HfSeS/MoTe2 bilayer / r²SCAN+rVV10 / areal binding energy: 15.44 meV Å⁻² / vertical distance between the layers: 3.586 angstrom / interfacial dipole: 0.114 eV
WTe2/MoS2 bilayer / r²SCAN+rVV10 / areal binding energy: 17.69 meV Å⁻² / vertical distance between the layers: 3.637 angstrom / interfacial dipole: -0.116 eV
WTeS on MoSSe / r²SCAN+rVV10 / areal binding energy: 17.75 meV Å⁻² / vertical distance between the layers: 3.444 angstrom / interfacial dipole: 0.048 eV
WSeS/SnS2 bilayer / r²SCAN+rVV10 / areal binding energy: 14.90 meV Å⁻² / vertical distance between the layers: 3.394 angstrom / interfacial dipole: 0.007 eV